First-principles data

When AlGaAsP [R3m, #160] is calculated with DFT-r2SCAN, the volumetric mass density is 3.89 g/cm3, the formation energy ΔE_cp relative to the most competing phases is 15 meV per atom and the cohesive energy is 3.76 eV per atom.

We ran DFT-r2SCAN on the (10-14) surface of SrBa2TeO6 [R-3, #148] and found that its E_surf is 1.12 J m-2.

We ran DFT-r2SCAN on silver cadmium vanadium oxide (AgCdVO4) [Cmcm, #63] and found that its volumetric mass density is 5.89 g/cm3, its formation energy ΔE_cp relative to the most competing phases is -20 meV per atom and its cohesive energy is 4.61 eV per atom.

When the (0001) surface of ilmenite-type zinc metatitanate is calculated with DFT-r2SCAN, the E_surf is 0.73 J m-2.

When the (130) surface of silver zinc indium telluride (AgZnInTe3) [C222_1, #20] is calculated with r²SCAN+rVV10, the ionization potential is 5.33 eV.

We ran PBEsol+DMFT at 600 K with a fixed double counting on Mn2SiB2 [Cmmm, #65] and found that its magnetic-ion contribution to the states at the poorer edge of the DMFT gap (0 if there is no gap or a wide band sets it) is 0.00 %.

When HfPS [Immm] is calculated with DFT-HSE06, the E_form is -1.41 eV per atom.

Experiment gives TaB (Cmcm) a density of 14.29 g/cm³ (orthorhombic, X-ray density). When tantalum monoboride [Cmcm, #63] is calculated with DFT-PBEsol, the volumetric mass density is 14.34 g/cm3 and the density of states at the Fermi level is 0.22 per eV per atom.